First-principles data

We ran DFT-r2SCAN on B7N3P3As in Imm2 and found that its lattice parameter along the a axis is 2.975 Å, its unit-cell parameter b is 2.983 Å, its lattice parameter c is 29.37 Å, its density is 3.640 g/cm^3, its average nearest-neighbor distance is 1.792 Å and its d_min(B–first shell) is 1.697 Å.
We ran rev-vdW-DF2 on HfSnPtTe6 (hafnium tin platinum telluride) in P3m1 (at 4.5 gigapascals) and found that its near-Fermi-level density of states (DOS, window half-width ≈ 0.2 eV) is 0.471 states/eV per atom.
When C6H12O6Re2S2 in P-1 is calculated with r2SCAN+rVV10 (remark: doubtful), the conduction-band effective mass is 5.00 m0.
When Pt5Ni4 intermetallic in C2/m is calculated with EAM (force field) (remark: without LO-TO splitting), the highest phonon wavenumber at q = 0 (without LO–TO splitting) is 220 cm-1.